formula, system, theory, remark, T_min of the ALD window (scan range 50–400 °C) [°C], high-temperature end of the ALD window for a scan from 50 to 400 °C [°C]
"thermal (plasma-free) ALD of W on W(110), WCl6 + H2 chemistry", "doses: 10 Pa for 2 s then 100 Pa for 10 s, with 5 s purges", a mean-field microkinetic model on RPBE//rev-vdW-DF2 (worse than guessing on published processes), this model missed its lab check; depends on steps whose barriers are unknown, 300, 400